Si$_4$CGe$_3$ (Amm2), uniaxially strained by -3% along [100] / DFT-PBEsol (remark: doubtful) / D(E) averaged from about 0.2 eV below to about 0.2 eV above E$_F$: 0.142 states/eV per atom
Na2NiO2 (Immm), +3% uniaxial strain along [100], other dimensions held / DFT-PBEsol / energy difference ΔE with respect to the unstrained lattice: 8.100 meV atom⁻¹ / uniaxial stress (tension positive): 6.979 GPa